{"compound": "La2InCu", "space_group": "Fm-3m", "method": "GGA-PBEsol", "DOS near E_F (about ±0.2 eV) [states/eV per atom]": 1.125, "average v_F [10⁵ m/s]": 2.791, "G_Hill [GPa]": 11.77, "Young's modulus (Voigt–Reuss–Hill average) [GPa]": 32.89, "stiffness matrix element C11 [GPa]": 61.94, "stiffness matrix element C12 [GPa]": 49.29}
{"compound": "TaTiGe2Si2", "space_group": "C2", "method": "PET-OMAD-S (machine-learned potential)", "remark": "without LO-TO splitting", "highest-frequency Γ mode without LO–TO splitting [1/cm]": 367}
{"compound": "Ba4NaCuO6", "space_group": "C2/m", "method": "MACE-MPA-0 (machine-learned potential)", "volume [Å^3/atom]": 18.3}
{"compound": "CdZnTe2", "space_group": "Pmc21", "method": "HSE06", "crystal density [g/cm3]": 5.603, "mean distance to the closest neighbouring atom [Å]": 2.707, "a-axis lattice constant [Å]": 4.474, "b [Å]": 7.784, "cell parameter along the c axis [Å]": 7.368, "average distance from Zn to its 4 nearest neighbors [Å]": 2.676}
{"compound": "CsKPdGe2", "space_group": "P-6m2", "method": "LDA", "volume [Å^3/atom]": 38.9}
{"compound": "Fe2NiZnC", "space_group": "P4/mmm", "method": "HSE06", "remark": "doubtful: the run may have ended in a false, metastable or unconverged electronic or spin state", "enthalpy of mixing ΔH_mix from the Pm-3m end members Fe3ZnC and Ni3ZnC [meV/atom]": -49.58}
{"compound": "BaPtWO6", "space_group": "P312", "method": "HSE06", "calculated bandgap energy [eV]": 3.29}
{"compound": "Pb2Sn3HgTe6", "space_group": "Cm", "method": "SevenNet-l3i5 (machine-learned potential)", "G_Hill [GPa]": 16.55, "Young's modulus (Voigt–Reuss–Hill average) [GPa]": 42.95, "Poisson's ratio (Hill)": 0.298, "longitudinal acoustic velocity (polycrystalline average) [km s⁻¹]": 2.820, "polycrystalline transverse sound velocity [km s⁻¹]": 1.514, "elastic-constant Debye temperature T_D [K]": 156.4}
{"compound": "antiperovskite Ni3InC", "method": "vdW-DF3-opt2", "calculated bandgap energy [eV]": 0.00}
{"compound": "HfTaNbC3", "space_group": "P-3m1", "method": "LDA", "DOS near E_F (about ±0.4 eV) [states/eV per atom]": 0.297}
{"compound": "Mg2ZrO4", "space_group": "C2/m", "method": "SCAN+rVV10", "orientationally averaged effective hole mass (harmonic average) [mₑ]": 0.984}
{"compound": "ordered Al0.5In0.5Sc", "space_group": "Cmcm", "system": "lattice parameters set to MgSc2In values", "method": "HSE06", "calculated bandgap energy [eV]": 0.00}
{"compound": "Ca2BiSbO6", "space_group": "R-3", "method": "GGA-PBEsol", "ε(0)": 22.7}
{"compound": "Ta3Tl", "space_group": "P4/mmm", "method": "HSE06", "calculated bandgap energy [eV]": 0.00}
{"compound": "CdHg6Te7", "space_group": "R3m", "method": "Stillinger-Weber (force field)", "lowest ω_opt(Γ) (< 0 if imaginary) [1/cm]": 16.38}
{"compound": "ordered Hf0.5Zr0.25Ti0.25O2", "space_group": "Cmm2", "method": "PBEsol+U", "calculated bandgap energy [eV]": 2.82}